DFT results

## the reaction Al(C2H5)(acac)* → Al(acac)* + C2H5* on Al/Rh-terminated RhAl(110), acac: acetylacetonate
harmonic transition-state theory on RPBE//rev-vdW-DF2 results
log10 of the forward rate constant in s⁻¹ (200 °C): 13.0
log10 of the forward rate constant in s⁻¹ (300 °C): 13.1
log10 of the forward rate constant in s⁻¹ (400 °C): 13.1
log10 of the backward rate constant in s⁻¹ (300 °C, per site at unit coverages): 4.9

## the reaction IrCl(CO)3* + AlI2* → Ir(CO)3* + AlClI2* on Al/Ir-terminated IrAl(110)
rev-vdW-DF2 results
remark: this method puts whole depositions too far uphill
reaction energy (each species adsorbed separately): -1.37 eV

## oxygen–niobium neutral-atom pair in isolation, lowest-lying state found, measured from the free-atom dissociation limit
scalar-relativistic r2SCAN results
remark: not checked against measurements
interaction energy (0.45 Å apart): 909.9 eV
interaction energy (0.5 Å apart): 676.9 eV
interaction energy (0.6 Å apart): 385.3 eV
interaction energy (0.7 Å apart): 216.0 eV
interaction energy (0.8 Å apart): 119.2 eV
interaction energy (0.9 Å apart): 64.92 eV

## a-In–Ga–Zn–O with cation ratio In:Ga:Zn = 1:3:6, O atom (bonded to 1 In, 1 Ga and 1 Zn; 2.66 Å from the defect) at interstitial H (charge +1; as a hydroxyl; nearest metals Ga at 2.4 Å, In at 2.6 Å, In at 2.6 Å, Zn at 2.7 Å and Zn at 2.9 Å)
LAK on r2SCAN geometries results
remark: such values missed their lab check; a learned potential made the glass
quadrupole coupling C_Q of ¹⁷O: 4.70 MHz

## 2H-aluminium nitride, Cl_N, charge -1, spin 1/2, about Cs symmetry, nucleus: Al with 4 N at 1.92 to 2.03 Å, 2.69 Å from the atom with the most spin
DD-PBE0 on HSE06 geometries results
net spin on the atom (in its Voronoi cell): -0.007 electrons

## β-Si3N4(0001) (6.0 OH/nm², 6.0 NH/nm²), ordered monolayer of the aminosilane C12H29NSi (O-H* + R-SiMe2(NMe2) → O-SiMe2R* + HNMe2, R = octyl), Γ = 2 molecules nm⁻², 1/cell
rev-vdW-DF2 results
remark: this kind of calculation missed its lab check; such tilts were far too large
tilt of the tails from the surface normal: 64 degrees

## TaN (tantalum(III) nitride) [#187], bound C–vacancy pair, with the vacancy on the N site,
RPBE on rescaled r2SCAN geometries results
remark: not checked against measurements
log10 of the vacancies per host atom needed to trap half of the C (100 °C): -117.4
log10 of the vacancies per host atom needed to trap half of the C (400 °C): -64.8
log10 of the vacancies per host atom needed to trap half of the C (800 °C): -40.4

## elementary step *Al(N(CH3)2)2F → *Al(N(CH3)2)2 + *F over the Al-terminated RuAl (100) facet
RPBE//rev-vdW-DF2 results
activation barrier from the adsorbed reactant: 1.07 eV
energy of the transition state relative to the gas-phase reactant: -0.86 eV

## reaction SO2Br(g) → SOBr(g) + O(g)
CCSD(T)//ωB97X-D3(BJ) results
remark: not checked against measurements
bond dissociation energy at 0 K: 3.70 eV

## a-In–Ga–Zn–O with cation ratio In:Ga:Zn = 4:1:1, O atom (bonded to 4 In at 2.15 to 2.55 Å), no defects, quench #3
r2SCAN with semicore states results
remark: such values missed their lab check; a learned potential made the glass; the sign means little, as η is near 1
quadrupole coupling C_Q of ¹⁷O: 1.64 MHz

## SiF2 on Si-terminated tetragonal WSi2(112)
rev-vdW-DF2 results
remark: this method missed its lab check on binding energies
harmonic free energy of adsorption at 10 Pa (200 °C): -0.53 eV
harmonic free energy of adsorption at 10 Pa (300 °C): -0.27 eV
harmonic free energy of adsorption at 10 Pa (400 °C): -0.02 eV

## GaMe3 adsorbed on bare α-MoO3(010), 0.77 intact molecules per nm²
r2SCAN+rVV10 results
remark: the gap nearly closes, so it's sensitive to the cell and method; at best metastable, as a reacted form is lower in r2SCAN+rVV10
net Bader charge on the adsorbate: 0.16 e
vacuum level shift on adsorption: -0.13 eV

## amorphous In-Zn oxide (In:Zn = 1:1), O atom (bonded to 4 In; 3.59 Å from the defect) at an O vacancy (charge +2; the missing O was bonded to 3 In; nearest metals In at 1.9 Å, In at 2.1 Å, In at 2.6 Å, Zn at 2.9 Å and Zn at 3.3 Å)
DFT-r2SCAN results
remark: not checked against measurements; a learned potential made the glass; without the cell's charged background, about 0.2 eV higher per unit of positive charge; with the core hole its sign may differ
initial-state O 1s binding-energy shift (relative to its element's mean in the defect-free film): 0.57 eV
initial-state O 1s binding-energy shift (relative to the same atom without the defect): -0.07 eV

## chlorine–argon neutral-atom pair in isolation, lowest-energy electronic state found
scalar-relativistic r2SCAN results
highest occupied orbital energy (0.15 Å apart): -4.97 eV
highest occupied orbital energy (0.2 Å apart): -4.50 eV
highest occupied orbital energy (0.25 Å apart): -3.38 eV
highest occupied orbital energy (0.3 Å apart): -2.22 eV
highest occupied orbital energy (0.35 Å apart): -2.25 eV
highest occupied orbital energy (0.4 Å apart): -2.23 eV

## alpha-aluminum(III) oxide [#167], W_Al, neutral charge state, spin moment 3 μ_B, defect density 1×10²⁰ cm⁻³
HSE06 (partly with r2SCAN force constants) + T-matrix and Boltzmann transport results
remark: the same calculation in r2SCAN missed its lab check; leaves out scattering by the defect's spin or reorientation; may not be converged in the phonon mesh
lattice thermal conductivity at 300 K (perpendicular to c): 24.4 W/(m K)
lattice thermal conductivity at 300 K (along c): 25.3 W/(m K)

## a-In–Ga–Zn–O with cation ratio In:Ga:Zn = 10:1:1, O atom (neighbours In at 2.10 Å (which has 5 O), In at 2.10 Å (5 O), In at 2.19 Å (6 O)), no defects, quench #2
HSE06 ΔSCF on r2SCAN geometries results
remark: not checked against measurements; a learned potential made the glass
core-level O 1s binding-energy shift (relative to its element's mean in the defect-free film): -0.26 eV

## GaAs(110) with all Ga on-top sites singly occupied by OH and all As on-top sites by H, band of the O-H stretch of OH bonded to Ga (6 modes per cell), cell area 1.4 nm²
DFT-PBEsol results
harmonic wavenumber (intensity-weighted mean): 3676 cm-1

## a-In–Ga–Zn–O with cation ratio In:Ga:Zn = 3:1:1, Zn atom (neighbours O at 1.99, 2.01, 2.02 and 2.05 Å; nearest metal Zn at 3.13 Å; 2.4 Å from the defect) at interstitial H (charge 0; as H on metal; nearest metals In at 1.9 Å, Ga at 2.0 Å, Zn at 2.4 Å, In at 3.5 Å and Zn at 3.6 Å)
HSE06 on r2SCAN geometries results
remark: a learned potential made the glass; the structure isn't a minimum in HSE06; the isotropic part lacks core polarization; this form is never the stable one in HSE06
isotropic ⁶⁷Zn hyperfine coupling: -15.3 MHz
principal ⁶⁷Zn hyperfine value (smallest in size): -15.0 MHz
principal ⁶⁷Zn hyperfine value (middle in size): -15.3 MHz
principal ⁶⁷Zn hyperfine value (largest in size): -15.4 MHz

## gaseous WCl5(NH2), name: amidopentachlorotungsten
PBE0-D3(BJ)//ωB97X-D3(BJ) results
remark: not checked against measurements
vertical ionization energy: 10.06 eV
adiabatic ionization energy: 9.30 eV
vertical electron affinity: 3.45 eV
adiabatic electron affinity: 3.70 eV
anion vertical detachment energy: 3.88 eV

## Ir(111)-(2×2) with 0.25 ML of O in fcc sites, C atom (in CH3Ga; bonded to 3 H and Ga) of reacted GaMe3 (split into CH3Ga (on Ir) and 2 × CH3 (on Ir)), surface concentration Γ = 0.98 nm⁻²
r2SCAN+rVV10 results
remark: other products may be lower
bond length C-H: 1.09 Å
bond length C-Ga: 1.93 Å
height above the adsorbate-free surface's top heavy atom: 2.7 Å

## α-cristobalite SiO2(101) with 4.9 single silanols per nm², band of the symmetric N-H stretch of NH2 bonded to Hf and N (one mode per cell) at the reacting site after the step O-HfCl3* + N2H4 → O-HfCl2(NHNH2)* + HCl (earlier: HfCl4 binds at O-H and loses Cl as HCl), 1.6 nm² cell
r2SCAN+rVV10 results
remark: not checked against measurements; the product may have lower forms
infrared intensity (per cell, field normal to the surface): 0.6 km/mol

## Σ3 (111)[1-10] symmetric tilt grain boundary in bcc Mo, loaded normal to the GB at 0 K, lateral dimensions fixed, 30-site bicrystal, minimum width 4.5 Å, GB spacing 14 Å, 450 eV cutoff, strain relative to the clean bicrystal length, tension positive
RPBE results
normal stress (at 18% strain): 31.9 GPa
normal stress (at 21% strain): 33.9 GPa

## the reaction CHC* → C2* + H* on Si-terminated CoSi2(111)
optB88-vdW//rev-vdW-DF2 results
remark: not checked against measurements
reaction energy (each species adsorbed separately): 0.48 eV

## Cu (copper) [#225], interstitial C at the (111) extrinsic stacking fault
RPBE on r2SCAN geometries results
remark: not checked against measurements
segregation energy (on the lowest site in the fault, negative if bound): -0.098 eV
segregation energy (on the lowest site near the fault, negative if bound): -0.101 eV